Simulation summary

We ran r2SCAN+rVV10//rev-vdW-DF2 on the dissociation step CO(a) → C(a) + O(a) on Mo(110) with a pre-existing adlayer of 8.9 C atoms per nm² (periodic surface cell of 1.12 square nanometres) (remark: the same calculation in rev-vdW-DF2 missed its lab check on clean surfaces' barriers; the layer has a lower arrangement that the search missed; the surface itself rearranges; the layer rearranges into a higher form than its reference, and a lower one may exist; may include a further rebuilding of the surface; any barrier to entering the layer is left out) and found that its transition-state level on the energy profile, with the gas-phase reactant as zero is -1.65 eV.
We ran HISS on F on O's site in amorphous In-Zn oxide (In:Zn = 2:1) (at an O site originally bonded to In at 2.11 Å, In at 2.14 Å, In at 2.16 Å, Zn at 2.39 Å, Fermi level at the conduction band minimum, against ½F2 and ½O2) (remark: a learned potential made the glass; not checked against measurements; one site in one model; includes a lasting rearrangement of the glass) and found that its defect formation energy E^f[X^q] for q = -1 is -0.19 eV.
When the band of the bend of OH bonded to Si (mixed with the motion of the slab's own bonds; Si-O stretch of OH bonded to Si; the 3rd highest in wavenumber of 4 such; one mode per cell) at the reacting site before the step O-H* + SiMe2(NMe2)2 → O-SiMe(NMe2)2* + CH4 on amorphous SiO<sub>2</sub> with a surface OH density of 4.1 nm⁻² (slab model with a cell area of 1.5 nm²) is calculated with rev-vdW-DF2 (remark: such values missed their lab check in r2SCAN+rVV10; one small patch, and a learned potential made the glass; less sure, as it couples to atoms that were held), the harmonic frequency ω is 851 cm⁻¹.
We ran ωB97M-V/SMD//B3LYP-D4 on the second transition state in the aqueous cleavage of the Si-H bond of Si(GeH3)F2-H (a cluster model of SiGe) by OH⁻ (3 further explicit waters, etchant at 1 mol/L, associative path; at this point: Si-H breaks) and found that its WBI of the Si–H bond to the leaving group is 0.11, its IAO atomic charge at the Si centre is 1.61 e and its net atomic charge of the leaving H from IAO population analysis is -0.54 e.
When (001)-oriented polar orthorhombic Hf<sub>0.5</sub>Zr<sub>0.5</sub>O<sub>2</sub> (space group Pca2_1) between short-circuited (111)-oriented palladium electrodes (8 cation monolayers, chemically ordered, fcc Pd epitaxially strained to the ferroelectric, atomically sharp interfaces, monodomain, P referenced to the Fm-3m fluorite phase, layers counted along P) is calculated with r2SCAN+rVV10 (remark: not checked against measurements; the electrode is strained by up to 5.4%), the Bader charge averaged over the cations in cation plane 1 is 2.59 e, the Bader charge averaged over the cations in cation plane 2 is 2.67 e, the Bader charge averaged over the cations in cation plane 3 is 2.67 e, the Bader charge averaged over the cations in cation plane 4 is 2.67 e, the Bader charge averaged over the cations in cation plane 5 is 2.67 e and the Bader charge averaged over the cations in cation plane 6 is 2.67 e.
When a Cu-for-Hf substitution (CuHf) in monoclinic HfO<sub>2</sub> (net spin moment: 1 μB for charge 0, 2 μB for charge -1, metastable defect configuration for charge -1) is calculated with DD-r2SCAN (remark: the same atoms are lower as another defect; the host also self-traps holes; such barriers missed their lab check, and real ones can be far lower), the classical activation energy for hole capture at charge -1, from the CC diagram is 0.06 eV and the Marcus barrier for hole capture in charge state -1 is 0.02 eV.
When an O atom (neighbours Ga at 1.91 Å (which has 4 O), Zn at 2.02 Å (4 O), In at 2.18 Å (4 O), In at 2.21 Å (5 O); 3.13 Å from the defect) at an O vacancy holding one H (charge 0; as H on metal; the missing O was bonded to 1 In, 1 Ga and 1 Zn; nearest metals In at 1.7 Å, Zn at 2.2 Å, Zn at 3.2 Å, In at 3.4 Å and Ga at 3.4 Å) in amorphous InGaZnO4 of low density (4.75 g/cm³) is calculated with LAK on r2SCAN geometries (remark: not checked against measurements; a learned potential made the glass; this form is never the stable one in HSE06), the ¹⁷O a<sub>iso</sub> is -65.3 MHz, the ¹⁷O HFC tensor principal value of least magnitude is -54.5 MHz, the principal ¹⁷O HFCC (middle in magnitude) is -54.9 MHz and the largest-magnitude principal value of the ¹⁷O hyperfine tensor is -86.6 MHz.
We ran r²SCAN on oxygen vacancy in amorphous Ga<sub>2</sub>O<sub>3</sub> (E<sub>F</sub> − E<sub>CBM</sub> = 0, Δμ = 0 with respect to ½O<sub>2</sub>) (remark: a learned potential made the glass; not checked against measurements) and found that its SD of E<sub>form</sub> over sites (charge state +2) is 0.75 eV and its SD of E<sub>form</sub> over sites (charge state 0) is 0.37 eV.
When an O atom (bonded to 2 In and 2 Ga; 3.56 Å from the defect) at interstitial H (charge +1; as a hydroxyl; nearest metals Ga at 2.4 Å, Zn at 2.5 Å, Ga at 2.5 Å, Ga at 2.8 Å and In at 2.9 Å) in non-crystalline In–Ga–Zn oxide with [In]:[Ga]:[Zn] = 2:2:1 is calculated with HSE06 on r2SCAN geometries (remark: such values missed their lab check; a learned potential made the glass; includes a lasting rearrangement of the glass), the ¹⁷O quadrupole coupling C_Q (eQV_zz/h) is -2.13 MHz.
When gaseous AsHF2 (name: difluoroarsine) is calculated with r2SCAN-D4//ωB97X-D3(BJ) (remark: this method's mean absolute error is over its lab check's limit), the vertical ionization energy is 11.06 eV.
We ran GGA-PBEsol on Ga-doped wurtzite Al<sub>0.75</sub>Sc<sub>0.25</sub>N with Ga on 16.7% of cation sites ((0001)-oriented film at -1% biaxial strain, single Al<sub>28</sub>Sc<sub>12</sub>Ga<sub>8</sub>N<sub>48</sub> special quasirandom structure) (remark: not checked against measurements) and found that its open-circuit LA velocity along c, v<sub>L</sub>^D is 8.72 km s⁻¹.
We ran r2SCAN+rVV10//rev-vdW-DF2 on flake-C13 adsorbed on Rh(211) (flake-C13: three fused rings of six bare carbon atoms, around one that they share) (remark: the same calculation in rev-vdW-DF2 missed its lab check; the slab's lower magnetic state isn't used) and found that its formation energy referenced to gas-phase CH<sub>4</sub> and H<sub>2</sub> is 22.15 eV.
When the reaction Hf(CO)2* + 4 F* → Hf vacancy + HfF4(CO)2(g) at a top Hf atom (originally bonded to already come out onto the surface, 6.3 Å from its site, and has 6 F) on fluorinated m-HfO<sub>2</sub>(-111), F areal density 18.3 × 10¹⁴ cm⁻² (1.31 nm² cell of a rebuilt version of the surface) is calculated with RPBE//r2SCAN+rVV10 (remark: not checked against measurements; the surface has many rebuilt forms, and lower ones may exist; the surface is metastable, as it has a lower form), the E<sub>des</sub> of the etch product is 0.19 eV.
We ran ωB97M-V//ωB97X-D3(BJ) on the gas-phase dissociative electron attachment e⁻ + Co(C2Me2)(CO)(NO) → Co(CO)(NO)⁻ + MeC≡CMe (C2Me2: 2-butyne) (remark: not checked against measurements; spin-contaminated) and found that its thermochemical threshold E<sub>th</sub>(0 K) is 0.02 eV.
We ran optB88-vdW//rev-vdW-DF2 on RuH on the (0001) surface of ruthenium (remark: the same calculation in rev-vdW-DF2 missed its lab check) and found that its energy of formation from Ru(s) and H<sub>2</sub>(g) is 0.93 eV.
We ran GGA-PBEsol on randomly distributed B_Si substitutional defects in tetragonal WSi<sub>2</sub> (space group I4/mmm) (18% of Si sites, equivalent to 12.2 per 100 total lattice sites) and found that its d<sub>min</sub>(B–B) is 2.04 Å, its closest B···W contact is 2.31 Å, its closest B···Si contact is 2.40 Å, its d<sub>min</sub>(W–W) is 2.90 Å, its closest W···Si contact is 2.44 Å and its d<sub>min</sub>(Si–Si) is 2.48 Å.
We ran r²SCAN on Si-vacancy-assisted migration of Si-site Ga in Si (path: the lowest for long-range travel, charge -1) and found that its migration barrier is 1.18 eV.
We ran rev-vdW-DF2//r2SCAN+rVV10 on the reaction N-H* + TiCl4 → N-TiCl3* + HCl (first ligand exchange) on AlN(10-10), outermost Al atoms each bonded to one NH<sub>2</sub>, outermost N atoms each bonded to one H (0.93 nm² simulation cell) (remark: not checked against measurements) and found that its E<sub>ads</sub> before reaction (negative = bound) is -1.34 eV.
We ran PBEsol on r2SCAN geometries on slip by 1/2[1-10] on (111) in InAs (space group F-43m) (in the shuffle set, with 10×10²⁰ free holes per cm³) (remark: not checked against measurements) and found that its unstable stacking fault energy γ<sub>usf</sub> with in-plane relaxation also allowed is 637 mJ/m².
We ran harmonic transition-state theory on RPBE//rev-vdW-DF2 on the reaction Ir(C2H4)(Cp)* → Ir(Cp)* + C2H4* on Si-terminated IrSi(011) (axes b < a < c) and found that its log10(k<sub>f</sub>/s⁻¹) at 200 °C is 5.6, its log10(k<sub>f</sub>/s⁻¹) at 300 °C is 6.8, its log10(k<sub>f</sub>/s⁻¹) at 400 °C is 7.6 and its base-10 logarithm of the per-site reverse rate constant in s⁻¹ at 300 °C and unit coverages is -3.1.
We ran B2GP-PLYP-D3(BJ)//ωB97X-D3(BJ) on the gas-phase dissociative electron attachment e⁻ + Nb(OEt)4 → Nb(OEt)3 + OEt⁻ (remark: not checked against measurements) and found that its thermochemical threshold E<sub>th</sub>(0 K) is 2.27 eV.
We ran r²SCAN on hexagonal Hf<sub>2</sub>S (space group P6<sub>3</sub>/mmc) (r2SCAN lattice parameters and atomic positions) and found that its ⟨v<sub>F</sub>⟩ is 4.42 ×10⁵ m/s.
We ran PBEsol on r2SCAN+rVV10 geometries on a free-standing (111) film of 5 cation layers cut from monoclinic (P21/c) ZrO2 (with 4 × (O added as a peroxide) on each face per 49 Å² cell) (remark: not checked against measurements) and found that its specific surface energy (mean of both faces, relative to the crystal and free O2 at 0 K) is 1.72 J/m², its energy with respect to the bulk monoclinic (P21/c) phase and isolated O<sub>2</sub> at 0 K is 531.7 meV per cation, its surface peroxide formation energy E<sub>f</sub> per extra O atom (bare slab reference, O<sub>2</sub> reservoir, negative if favorable) is 0.340 eV and its absolute difference in E<sub>vac</sub> between the top and bottom surfaces is 0.00 eV.
We ran transition-state theory on r2SCAN+rVV10 on MoO2Cl2 adsorbed on clean TiSi<sub>2</sub>(001) with the C54 structure (1.57 nm² periodic slab model) (remark: not checked against measurements; the slab has a lower form) and found that its molecular desorption activation energy from the local Arrhenius slope at 250 °C is 5.42 eV, its log10 of the prefactor of molecular desorption in s⁻¹ at 250 °C is 19.0, its base-10 logarithm of the rate constant for desorption of the intact molecule in s⁻¹ at 150 °C is -45.6, its base-10 logarithm of the rate constant for desorption of the intact molecule in s⁻¹ at 250 °C is -33.2, its base-10 logarithm of the rate constant for desorption of the intact molecule in s⁻¹ at 350 °C is -24.8 and its base-10 logarithm of the rate constant for desorption of the intact molecule in s⁻¹ at 450 °C is -18.8.